Simulation summary

Calculations on Ba2O6PbTi (Fm-3m) (ε_biax = -3.6% in the (001) plane) with GGA-PBEsol yield a volume of 13.4 Å³ per atom.
With GGA-PBEsol, we obtain for ThCr2Si2-type As2BaFe2 (-0.8% uniaxial deformation along [001]) a density of states within about 0.2 eV of the Fermi level of 0.607 states/eV per atom, an energy relative to the unstrained cell of 0.149 meV/atom and a uniaxial stress, positive in tension of -0.450 GPa.
With GGA-PBE, we obtain for C6HfTa5 (P-3m1) a density of states within about 0.4 eV of the Fermi level of 0.296 states/eV per atom.
With r²SCAN+rVV10, we obtain for a sheet of NbWTe4 a density of states within about 0.2 eV of the Fermi level of 0.583 states/eV per atom.
Calculations on HfV2TiSi8 (Cm) (+1% biaxial strain in the (001) plane, other dimensions held) with GGA-PBEsol yield a density of states within about 0.4 eV of the Fermi level of 0.482 states/eV per atom, an energy relative to the unstrained cell of 2.655 meV/atom and a mean in-plane stress, positive in tension of 2.989 GPa.
Calculations on gamma AlTi (+2% [100] uniaxial strain, lateral dimensions fixed) with GGA-PBE (remark: without LO-TO splitting) yield a highest zone-center phonon frequency of 288 cm⁻¹.
With GFN1-xTB (tight binding), we obtain for WZrS4 (P-6m2) (remark: doubtful: it relaxed to a cell whose proportions differ from the given one's by over 8%) an elastic constant C33 of 78.67 GPa and an elastic constant C44 of 9.02 GPa.
With GGA-PBEsol, we obtain for w-AlN (ε_biax = +1% in the (0001) plane) a static dielectric constant of 8.8. In experiments on unstrained AlN (wurtzite, P63mc), the static permittivity is 8.5 (300 K).
With GGA-PBE, we obtain for B20 NiSi (remark: doubtful: it includes the strain energy of another functional's geometry) a formation energy of -0.38 eV per atom. When NiSi (Pnma) is measured, the formation enthalpy is -85.3 kJ/mol (298 K).
Calculations on rock salt HfN (Fm-3m) with GGA-PBEsol yield a density of states within about 0.2 eV of the Fermi level of 0.300 states/eV per atom and a mean Fermi velocity of 11.00 10⁵ m/s.
Calculations on Ag3Pt (Pm-3m) (ε_biax = +1.5% in the (001) plane) with PW91 (remark: doubtful) yield a density of states within about 0.2 eV of the Fermi level of 0.274 states/eV per atom.
With r²SCAN, we obtain for AlIn2P2Sb (Imm2) (-1% uniaxial deformation along [001]) a longest distance from Al to its first shell of neighbours of 2.631 Å and a mean transverse strain of 0.343 %.